DFT results

crystal; symmetry; method; result
ordered Hf0.25Ti0.75ZrO; P3m1; MACE-MPA-0 (machine-learned potential); "G_VRH 76.50 GPa; polycrystalline Young's modulus (Hill) 201.7 GPa; elastic tensor component C11 289.0 GPa; elastic tensor component C12 121.5 GPa; elastic tensor component C13 138.4 GPa; elastic tensor component C33 292.9 GPa"
Ga7As5Sb2; R3m; DFT (PBEsol); "G_VRH 36.50 GPa; polycrystalline Young's modulus (Hill) 91.61 GPa; elastic tensor component C11 115.0 GPa; elastic tensor component C12 39.47 GPa; elastic tensor component C13 31.05 GPa"
ordered YIn0.2Al0.8; P4/mmm; PET-OMAD-S (machine-learned potential); "G_VRH 31.80 GPa; polycrystalline Young's modulus (Hill) 81.14 GPa; elastic tensor component C11 76.74 GPa; elastic tensor component C12 51.04 GPa; elastic tensor component C13 53.05 GPa; elastic tensor component C33 74.78 GPa"
In2GeTe; I-42d; PET-OMat-S+D3(BJ) (machine-learned potential); "G_VRH 18.41 GPa; polycrystalline Young's modulus (Hill) 47.96 GPa; elastic tensor component C11 54.62 GPa; elastic tensor component C12 33.31 GPa; elastic tensor component C13 32.61 GPa; elastic tensor component C33 59.06 GPa"